We ran LDA+U on Sr2MnO2Cl2 (I4/mmm) and found that its magnetic moment per atom is 0.7 μB per atom.
When ZnGeN2 (R-3m) is calculated with DFT-LDA, the softest optical mode frequency at q = 0 (negative if unstable) is 124.5 cm-1.
We ran BLYP on cubic BP (-3.6% uniaxial strain along [001]) and found that its strain energy per atom is 15.41 meV per atom and its applied uniaxial stress (σ > 0 for tension) is -11.11 GPa.
When Zn7MgS6Se2 (P3m1) is calculated with r2SCAN meta-GGA (remark: doubtful), the phonon thermal conductivity along the c-axis at 300 K is 8.658 W m-1 K-1.
When Al2CoMo (P4/mmm) is calculated with PBEsol+DMFT (remark: not the ground state), the computed E_gap is 0.0 eV.
When Zn2CdMgO4 (P-42m) is calculated with DFT (PBEsol), the compression modulus is 127 GPa.
When Zn2Hg2CdSe5 (R3m) is calculated with HSE06 hybrid DFT, the computed E_gap is 0.8 eV.
When cassiterite (SnO2) is calculated with r2SCAN meta-GGA, the ε(0) is 11. In the lab, it shows a static permittivity of 9 (ceramic).
We ran r2SCAN+D3(BJ) on VTe2 (P63mc) and found that its magnetic moment per atom is 0.4 μB per atom.
We ran DFT (PBEsol) on WMoGe2Si2 (C2/m) (remark: without LO-TO splitting) and found that its highest Γ-point phonon frequency is 386 cm-1.
We ran r2SCAN+rVV10 on Mo3HfSe2Te6 (P3m1) (remark: without LO-TO splitting) and found that its highest Γ-point phonon frequency is 306 cm-1.
We ran SevenNet-0 (machine-learned potential) on Pb3BaSb2O (I4mm) and found that its mean atomic volume is 31 Å³/atom.
We ran r2SCAN+rVV10 on Lu2WO6 (I-42m) (remark: doubtful) and found that its reciprocal of the direction-averaged inverse hole effective mass is 2.064 mₑ.
We ran TPSS on Cs2OsO2F4 (C2/m) (+2.4% uniaxial strain along [001]) and found that its computed direct band gap is 1.428 eV.
When TaK3S4 (I-43m) is calculated with DD-RSH-CAM, the computed direct band gap is 4.643 eV.
We ran SevenNet-l3i5+D3(BJ) (machine-learned potential) on WMo3Se4Te4 (P3m1) (+3.38% shear strain between [1-100] and [11-20]) (remark: without LO-TO splitting) and found that its highest Γ-point phonon frequency is 327 cm-1.